Calculated properties

Calculations on an ordered alloy with Nb on 1 of 16 Mo sites in Mo in Im-3m (neutral Mo15Nb cell of symmetry Pm-3m, in tension along [100], other stresses relaxed) with RPBE yield a Cauchy stress at 1% tensile strain of 3.52 GPa, a Cauchy stress at 2.5% tensile strain of 8.36 GPa, a Cauchy stress at 5% tensile strain of 15.5 GPa, a Cauchy stress at 7.5% tensile strain of 21.5 GPa, a Cauchy stress at 10% tensile strain of 25.6 GPa and a Cauchy stress at 11.2% tensile strain of 26.7 GPa. With r2SCAN, we obtain for an O atom (bonded to 3 In and 1 Ga; 3.11 Å from the defect) at an O vacancy (charge 0; the missing O was bonded to 2 In and 1 Ga; nearest metals In at 1.6 Å, Ga at 1.6 Å, In at 2.3 Å, In at 3.2 Å and Ga at 3.5 Å) in amorphous indium gallium oxide with an atomic In:Ga ratio of 3:1 (remark: not checked against measurements; a learned potential made the glass; with the core hole its sign may differ) an initial-state O 1s core-level shift (CLS) from the mean O binding energy in the defect-free film of -0.07 eV and a ΔE_B(O 1s, initial state) with respect to the same site in the defect-free cell of -0.11 eV. Calculations on bond-breaking attack by aqueous OH⁻, with N(CH₃)₄⁺ present, on the Si–O bond of the low-k SiOCH model cluster Si(CH₃)₂(OH)–OSi(OH)₃ (3 extra explicit H2O, [preassociated etchant] = 1 M, associative mechanism) with ωB97M-V/C-PCM//B3LYP-D4 (remark: this method missed its lab check) yield a Gibbs free energy of activation ΔG‡ at 25 °C for the greatest climb from the reactants or any previously reached minimum of 86.8 kJ mol⁻¹ and a log10 of the Eyring rate constant per bond (s⁻¹) at 25 °C and 1 M preassociated etchant of -2.4. Calculations on β-Ga2O3 (C2/m) with Ta on 4.17% of the Ga sites (1.6×10²¹ cm⁻³) (periodic array of neutral dopants, site beside 6 O, at the undoped r2SCAN lattice, site symmetry m, no spin-orbit coupling) with TASK on r²SCAN geometries (remark: not checked against measurements; dopant states pin the Fermi level, so the carrier count is an estimate) yield an average minority-spin Ta d-level energy in the conduction band above the valence-band edge of 6.61 eV, an onset of the minority-spin Ta d-derived conduction-band states above the VBM of 6.32 eV, a top of the minority-spin Ta d-derived conduction-band states, measured from the valence band maximum of 6.99 eV, an occupancy f of the Ta-d level in the CB (minority spin) of 0.0 % and a Ta site projection of the spin-minority Ta d-derived conduction-band state of 62 %. With ωB97M-V/C-PCM//B3LYP-D4, we obtain for breaking of the Si-O bond in SiF₃-OAl(OH)₃⁻ by OH⁻ in aqueous solution, with the anion as a cluster model of a silicate of Al (microsolvated by 3 extra waters, 1 mol/L etchant, associative route) (remark: this method missed its lab check; in ωB97M-V/SMD it lies below a neighboring minimum, so is no barrier from that side; continuum solvation is poor at so high a charge; includes the metal's uptake of water; the metal may hold too few waters; forms with a further bridge, which can be much lower, were left out) a Gibbs free energy of the first transition state (Si-O bond formation) relative to the separated reactants at 25 °C of 37.6 kJ mol⁻¹, a Gibbs free energy change from the isolated reactants to the second transition state (involving 2 H transfers) at 25 °C of 28.7 kJ mol⁻¹ and a ΔG‡ of TS5 measured from the separated reactants (H-transfer step, 25 °C) of 4.4 kJ mol⁻¹. With LDA on r²SCAN+rVV10 geometries, we obtain for an m-ZrO₂ (001) slab in vacuum (P21/c, 6 cation layers) (2×1 cell, bare, 1 Nb on Zr sites and 1 N on O sites per 54 Å² cell, dopants in the outermost cation layer) (remark: not checked against measurements) a niobium dissolution energy (monoclinic NbON in, monoclinic ZrO₂ out) of -0.081 eV per Nb and a change in E_vac(dopant side) − E_vac(far side) due to doping of -0.27 eV. With ωB97M-V with measured sublimation enthalpies, we obtain for the reaction Cu(P(CH3)3)Cp(g) + 1/2 N2H4(g) → Cu(s) + CpH(g) + P(CH3)3(g) + 1/2 NHNH(g) (remark: this method missed its lab check) a Δ_rH(298 K) of 0.34 eV. With LAK on r²SCAN geometries, we obtain for an O atom (neighbours Zn at 2.04 Å (which has 4 O), Zn at 2.05 Å (3 O), In at 2.06 Å (6 O), In at 2.13 Å (6 O); 3.56 Å from the defect) at an O vacancy holding one H (charge -1; as H on metal; the missing O was bonded to 1 In, 1 Ga and 1 Zn; nearest metals In at 1.9 Å, Ga at 2.0 Å, Zn at 2.4 Å, In at 2.5 Å and Ga at 3.0 Å) in amorphous In-Ga-Zn-O (In:Ga:Zn = 3:2:1) (remark: such values missed their lab check; a learned potential made the glass; it may ionize in a larger cell; metals trap two of the electrons, and in HSE06 such forms are almost never as stable as charge +1; includes a lasting rearrangement of the glass) an oxygen-17 quadrupolar coupling C_Q of 3.19 MHz and an asymmetry parameter of the nuclear quadrupole interaction of 0.75. With HSE06-D3(BJ)//r²SCAN+rVV10, we obtain for the reaction N-H* + SiH(NMe2)3 → N-SiH(NMe2)2* + HNMe2 (first ligand exchange) on α-cristobalite SiO2(101) with 4.9 NH2 per nm² (1.63 nm² cell) (remark: r2SCAN+rVV10 missed its lab check on barriers; the surface is metastable, as it has a lower form) an E_a (from the adsorbed state) of 1.56 eV, a transition-state energy relative to the separated reactants of 0.67 eV, a reverse activation barrier E_a,r with respect to the adsorbed products of 1.61 eV and an overall activation energy (maximum energy increase from any state to any later state, including desorption) of 1.56 eV. Calculations on an O atom (bonded to 3 In and 1 Zn; 3.37 Å from the defect) at an O vacancy holding one H (charge +1; as H on metal; the missing O was bonded to 2 In and 2 Zn; nearest metals Zn at 1.9 Å, In at 2.1 Å, Zn at 2.6 Å, In at 3.0 Å and In at 3.6 Å) in amorphous indium zinc oxide with an atomic In:Zn ratio of 1:1 with r2SCAN (remark: not checked against measurements; a learned potential made the glass; without the cell's charged background, about 0.2 eV higher per unit of positive charge; with the core hole its sign may differ) yield an initial-state O 1s core-level shift (CLS) from the mean O binding energy in the defect-free film of 0.13 eV and a ΔE_B(O 1s, initial state) with respect to the same site in the defect-free cell of -0.02 eV. Calculations on wurtzite CdS (P63mc) with In on 6.25% of the Cd sites (1.2×10²¹ cm⁻³) (periodic array of neutral dopants, at the undoped r2SCAN+rVV10 lattice, no spin-orbit coupling) with LAK on r²SCAN geometries (remark: the same calculation in HSE06 missed its lab check; the Fermi level is uncertain) yield a Fermi level position with respect to the valence band edge (E_F − E_v) of 3.021 eV and a doping-induced increase in optical bandgap of 1.255 eV. Calculations on the dissociation of [Hg(SO₄)(H₂O)₅] into [Hg(SO₄)(OH)(H₂O)₂]⁻, H⁺ and 2 H₂O in water (ligand, in any protonation state: sulfate) with DLPNO-CCSD(T)/CBS//B3LYP-D4 plus ωB97M-V/SMD solvation with no outer waters and a literature proton hydration energy (remark: the same calculation in ωB97M-V/SMD missed its lab check; the method's mean absolute error on like measurements is 4.4 log units) yield a pK_a at 25 °C of -3.8.